DFT results

Within r2SCAN with HSE06's shift, amorphous aluminum strontium hafnium oxide (Al0.59Sr0.29Hf0.12O1.415) (remark: a learned potential made the glass) is found to have a calculated E_Tauc of 5.49 eV and an index of refraction at 633 nm of 1.740.
Within r2SCAN+rVV10, amorphous yttrium zirconium lanthanum oxide (Y0.36Zr0.35La0.29O1.675) (remark: a learned potential made the glass) is found to have a dens. of 5.609 g/cm3, a Young's modulus E of 104 GPa, an average cation coordination number of 6.44, an average bond distance of 2.299 Å and a formation energy per atom of -3.75 eV per atom.
amorphous Hf56Al30Si14 oxynitride with 29% N was studied in DFT (r2SCAN) (remark: a learned potential made the glass), where its zero-frequency dielectric constant equals 15.3.
amorphous S-Si-As-Sb (19 at.% Si, 15 at.% As and 12 at.% Sb, balance S) was studied in DFT (r2SCAN) (remark: a learned potential made the glass), where its zero-frequency dielectric constant equals 8.18.